Calculations on Ca2 Ir1 O6 Sc1 (space group C2/m, No. 12) with r²SCAN yield a magnetization M of 0.20 μB/atom. With r2SCAN+U, we obtain for K1 Np1 O5 Sr2 (space group Immm, No. 71) a magnetization M of 0.00 μB/atom. With r2SCAN+U, we obtain for Tl2AgCo3F12 (space group R-3m) a magnetization M of 0.22 μB/atom. Calculations on Ca1 Ga3 Mn1 (space group I4̄m2, No. 119) with r²SCAN yield a magnetization M of 0.00 μB/atom. With r²SCAN, we obtain for La1 Y11 (space group P6/mmm, No. 191) a magnetization M of 0.00 μB/atom. With r2SCAN+U, we obtain for Ag1 Cl6 Mg1 Mn1 (space group P3̄1c, No. 163) a magnetization M of 0.44 μB/atom. With r²SCAN, we obtain for K2Ac2IrO7 (space group R-3c) a magnetization M of 0.00 μB/atom. Calculations on Cu1 In1 Mn1 Ni1 (space group F4̄3m, No. 216) with r²SCAN yield a magnetization M of 1.06 μB/atom.